Calculated properties

| Compound | Space group | Theory | Average volume per atom [Å³/atom] |
|---|---|---|---|
| HgIn2SnP4 | P-42m | r²SCAN+rVV10 | 25.3 |
| ordered RhIn0.5Ga0.5 | Fm-3m | DFT (r2SCAN) | 15.1 |
| Sr5Bi2Te2 | Cmce | r²SCAN+rVV10 | 36.6 |
| Ba3Cu2Ge2O3 | I4/mmm | r²SCAN+rVV10 | 18.9 |